Computed values

At the PET-OMAD-S (machine-learned potential) level, LuPdAl in Pnma (uniaxial [001] strain of +3%, laterally clamped) shows an energy relative to the unstrained cell of 7.849 meV/atom and a uniaxial stress, positive in tension of 4.279 GPa.
According to GGA-PBEsol, V2WFe2 in R-3m has an elastic constant C13 of 151.3 GPa, an elastic constant C33 of 363.3 GPa, an elastic constant C44 of 107.8 GPa, a largest spin moment on one atom of 1.694 μB, a Poisson's ratio (Hill average) of 0.289 and a longitudinal speed of sound in a polycrystal of 5.974 km/s.